DFT results

Within transition-state theory on HSE06-D3(BJ)//r²SCAN+rVV10, the reaction Ru(chd)(CO)2* + H2 → RuH(CO)2(chd·H)* (and then RuC8H10O2 leaves to the gas) on amorphous Si3N4 with 4.3 NH2 and 4.3 NH per nm², carrying the product of Ru(chd)(CO)3 → Ru(chd)(CO)2* + CO (1.16 nm² cell, gas at 10 Pa) (remark: not checked against measurements; its edge-sharing tetrahedra may be unusually reactive; one patch of a glass that a learned potential made; the slab has a lower form) is found to have a log10 of the rate constant from the adsorbed state in s⁻¹ at 250 °C of 3.8.
Within one-shot HSE06 on r²SCAN+rVV10 orbitals and geometries, an isolated slab with 6 metal-atom layers built from bulk ferroelectric Pca21 HfO₂ in the (001) orientation (polar axis c, 1×2 cell, with 2 × (OH⁻ added on the positive face and H⁺ added on the negative face), doped with 1 Ta for Hf and 1 N for O per 52 Å² cell, dopants in the outermost cation layer at the polarization's positive face) (remark: not checked against measurements; includes a lasting rearrangement of the host) is found to have a solution energy (taking up monoclinic TaON and giving off monoclinic HfO2) of -0.689 eV per Ta.
N-for-S substitution in a freestanding 1T-phase PtS₂ monolayer was studied in HSE06 (remark: a hybrid suits the metal reservoir poorly; not checked against measurements), where its neutral formation energy from N₂ gas and α-S equals 3.35 eV.
Mo(NH₂)I₄* rearrangement to Mo(HI)(NH)I₃* over Mo/N-terminated β-Mo₂N(001) was studied in harmonic transition-state theory on r²SCAN+rVV10//rev-vdW-DF2 (remark: the same calculation in rev-vdW-DF2 missed its lab check on barriers; the program warned about an electronic state; only an estimate, as no saddle converged), where its log₁₀ of the backward rate constant kb (s⁻¹) at 300 °C equals 12.8.